First-principles data

With rev-vdW-DF2, we obtain for La3BiSe2 (P-3m1) a density of states within about 0.2 eV of the Fermi level of 0.527 states/eV per atom.

Calculations on La4RuIr (100) (Cmmm) (14.1 Å thick film) with HSE (remark: doubtful: it includes the strain energy of another functional's geometry) yield a surface energy of 0.69 J/m².